Computed values

1. magnesium iridium oxide (MgIr2O6) (P4_2/mnm, No. 136): r²SCAN Ir 5d partial density of states at the Fermi level per eV per Ir atom 0.49, O 2p partial density of states at the Fermi level per eV per O atom 0.16
2. barium gold germanide (Ba2Au4Ge5) (Fmmm, No. 69): r²SCAN σ_abs/V for a small spherical nanoparticle in water at λ = 400–700 nm 19 μm²/μm³, σ_abs/V for a small spherical nanoparticle in water at λ = 700–1350 nm 4.9 μm²/μm³
3. intermetallic Zr2IrAl8 (P4/mmm, No. 123): r²SCAN V/N 17.1 A^3/atom
4. thulium sulfide (Tm2S3) (Pnma, No. 62): r²SCAN 44 component of the elastic stiffness tensor in Voigt notation 58.7 GPa, 55 component of the elastic stiffness tensor in Voigt notation 49.2 GPa, 66 component of the elastic stiffness tensor in Voigt notation 44.8 GPa